RhSbS (space group P213) by a thermal average over PBEsol's bands (fitted to HSE06's, with spin-orbit coupling) → electrons' conductivity mass on HSE06's bands 2.109 mₑ, holes' conductivity mass on HSE06's bands 0.404 mₑ
alpha-lithium antimonide, carriers: electrons by a thermal average over PBEsol's bands (fitted to HSE06's) → electrons' conductivity mass on HSE06's bands 0.291 mₑ
InAlTe3 (space group Cc) by a thermal average over PBEsol's bands (fitted to HSE06's, with spin-orbit coupling) → electrons' conductivity mass on HSE06's bands 0.591 mₑ, holes' conductivity mass on HSE06's bands 0.437 mₑ
ScGaN2 (space group Pmc21) by a thermal average over PBEsol's bands (fitted to HSE06's) → electrons' conductivity mass on HSE06's bands 0.316 mₑ